DFT results

r2SCAN+rVV10 gives Sn:Hf0.5Zr0.5O2 in the antipolar Pbca phase, 6.25 cation% Sn (in-plane lattice fixed to the polar phase's (111) plane at +2% biaxial strain, most stable orientation of this phase, one Hf15Zr15Sn2O64 special quasirandom structure) a mean Bader charge of Sn of 2.58 e, a mean Bader charge of Hf of 2.73 e, a mean Bader charge of Zr of 2.69 e and a mean Bader charge of O of -1.35 e.